DFT results

layered perovskite MgRb₂F₄, Au_Mg, 1 out of 5 | PET-OMat-S (machine-learned potential) | substitution energy: 8.5 eV
AgLiO (P4̄2m), Li_Ag⁰, 24-atom simulation cell, with respect to the elemental phases | DFT-PBE | energy of formation: -2.3 eV
SnGe₂W₃O₁₅ (Cm) | SevenNet-l3i5 (machine-learned potential) (remark: doubtful: the cell and its end members may not have kept one structure) | formation energy referenced to the Cm phases of SnWO₅ and GeWO₅: 0.390 meV atom⁻¹
2H-WTe2 (P63/mmc), sheet, 1 layer | r²SCAN+rVV10 | electron effective mass: 0.30 mₑ
FeLaSi(100) (P4/nmm), film thickness 10.1 Å | DFT-PBEsol (remark: doubtful) | ⟨dNN⟩: 2.445 Å | vertical distance between the film's topmost and bottommost nuclei: 8.637 Å | shortest nearest-neighbor distance: 2.254 Å
ordered W₀.₅Mo₀.₅S₂ (P6̄m2), Cl_S (next to 3 W), 1 out of 16 | PET-OMat-S (machine-learned potential) (remark: doubtful: it includes the strain energy of another functional's geometry) | substitution energy: 0.8 eV
ordered Al₀.₇₅In₀.₂₅N (Pm3̄m), V_N⁰ (next to 6 Al), 32 atoms/cell | DFT-HSE06 | computed largest gap near EF: 2.961 eV | computed electronic gap between occupied and empty levels: 0.000 eV
Pd₃PtSi₄ (Cmc2₁) | DFT-r2SCAN | density of states within about 0.4 eV of the Fermi energy: 0.252 states/eV per atom
CaSc2CO2 (I4/mmm) | DFT-PBE | cell length a: 3.910 Å | lattice parameter c: 11.92 Å | density ρ: 3.172 g/cc | ⟨dNN⟩: 2.236 Å | shortest nearest-neighbor distance: 2.126 Å
Au3AgIn (P3m1), (11-20) surface, 9.2 Å film | DFT (LDA) | electron work function: 4.9 eV
Al₂Pd(111) (Fm3̄m), film thickness 6.9 Å | DFT-PBE | electron work function: 4.2 eV
cubic BaTiO3 (Pm-3m) | PET-OMAD-S+D3(BJ) (machine-learned potential) | Hill shear modulus: 117.6 GPa | isotropic Young's modulus in the Voigt–Reuss–Hill (VRH) scheme: 289.0 GPa | c11: 316.0 GPa | c12: 109.0 GPa | c44: 128.0 GPa | polycrystalline Poisson's ratio ν (Hill average): 0.229 [measured: Young's modulus 120 GPa (cubic, ceramic, above Tc), C11 214 GPa (cubic), C12 140 GPa (cubic), C44 119 GPa (cubic); BaTiO3 (P4mm): Poisson's ratio 0.325 (298 K); BaTiO3 (tetragonal, P4mm): shear modulus 67 GPa (polycrystal, 293 K)]
TaAgS₃ (Cmcm), P_S (4-fold site), dopant: P, 16.7% | DFT-r2SCAN (remark: doubtful) | density of states within about 0.4 eV of the Fermi energy: 0.239 states/eV per atom
Pb3Sn2Se4S (Cm) | DFT-HSE06 | computed E_gap: 0.5 eV
W7Mo (P-4m2), Zr substituting for W (site 2 of 3), 14.3% Zr | DFT-PBE | density of states within about 0.4 eV of the Fermi energy: 0.617 states/eV per atom
1T-stannic selenide (P3̄m1), 2D sheet, 2L | HSEsol | computed E_gap: 1.3 eV [measured: bulk SnSe2 (P-3m1): band gap 1.03 eV]
Ga₅InTe₆ (Cm), 2D sheet, layer number N = 1 | rev-vdW-DF2 | EA: 3.8 eV
Sn₄CuAu₃ (C2/m) | DFT-PBEsol | formation energy: -0.2 eV per atom
Ni₄Pt₂RuCoSi₈ (Cm) | DFT-r2SCAN | mean atomic volume: 13 Å3/atom
Hf₄C₃N (R3̄m), P_C (site 2 of 2), 1 out of 12 | DFT-PBE | density of states within about 0.4 eV of the Fermi energy: 0.182 states/eV per atom
wurtzite indium monophosphide(101̄0), film thickness 7.3 Å | DFT-PBE | ionization potential (IP): 5.2 eV [measured: InP (phase not stated): ionisation energy 5.69 eV (photothreshold)]
D019 Rh₃Mo | DFT-PBE | density of states within about 0.2 eV of the Fermi energy: 0.846 states/eV per atom
ordered SnS₁.₅Te₀.₅ (P3m1), Cl_S (site 2 of 3), 1 out of 12 | optB88-vdW | density of states within about 0.4 eV of the Fermi energy: 0.442 states/eV per atom
ordered CdS₀.₅Se₀.₅ (P3m1), Sᵢ⁰, 36-atom simulation cell, with respect to the elemental phases | DFT-PBEsol | energy of formation: 1.4 eV